Simulation summary

Calculations on the reaction O-H* + Ru(acac)2(CO)2 → O-Ru(acac)(CO)2* + Hacac (Ru(acac)2(CO)2 = bis(acetylacetonato)dicarbonylruthenium) at a full inhibitor layer of (dimethylamino)trimethylsilane (bound by SiMe3(NMe2) + H* → SiC3H9* + C2H7N; 2.8 per nm²), less one molecule per cell, on OH-terminated amorphous SiO<sub>2</sub> (4.1 OH nm⁻²) (in-plane cell area 1.45 nm²) with rev-vdW-DF2//r2SCAN+rVV10 (remark: not checked against measurements; one patch of a glass that a learned potential made; the slab has a lower form; the top may be a constrained point on the way into the layer) yield an apparent barrier (transition state vs. separated reactants) of 1.03 eV and a change in transition-state energy on inhibition, inhibited minus uninhibited, most favourable site on each surface of 1.17 eV.

With r2SCAN+rVV10, we obtain for the reaction Ru(chd)(CO)3 → Ru(chd)(CO)3* (between the inhibitors; Ru(chd)(CO)3 = tricarbonyl(1,3-cyclohexadiene)ruthenium) at a full inhibitor layer of bis(dimethylamino)dimethylsilane (bound by SiMe2(NMe2)2 → SiC6H17N2* + ½ H2; 1.9 per nm²) on bare (0001) face of ruthenium (in-plane cell area 1.57 nm²) (remark: not checked against measurements; the inhibitors move aside, over an unknown barrier; the top may be a constrained point on the way into the layer) an apparent barrier (transition state vs. separated reactants) of 0.35 eV and an energy barrier with respect to the adsorbed state of 0.95 eV.

Calculations on the reaction HfCl4 → HfCl3* + Cl* at a full inhibitor layer of trimethylamine (bound by NMe3 → C3H8N* + ½ H2; 3.4 per nm²) on bare W(110) (1.48 nm² cell) with optB88-vdW//r2SCAN+rVV10 (remark: not checked against measurements; the inhibitors move aside, over an unknown barrier; the top may be a constrained point on the way into the layer) yield an apparent barrier (transition state vs. separated reactants) of -0.33 eV and a change in transition-state energy on inhibition, inhibited minus uninhibited, most favourable site on each surface of 2.11 eV.

Calculations on the reaction N-H* + Hf(NMe2)4 → N-Hf(NMe2)3* + HNMe2 (first ligand exchange) on amorphous Si3N4 with 4.3 NH2 and 4.3 NH per nm² (in-plane supercell area 1.16 nm²) with ωB97M-V//r2SCAN+rVV10 (remark: r2SCAN+rVV10 missed its lab check on barriers; its edge-sharing tetrahedra may be unusually reactive; one patch of a glass that a learned potential made) yield an apparent activation energy (TS relative to the separated reactants) of -0.77 eV, an energy barrier of the reverse surface reaction, from adsorbed products of 0.86 eV and an overall activation energy, largest rise from any state to a later one, with desorption included of 0.78 eV.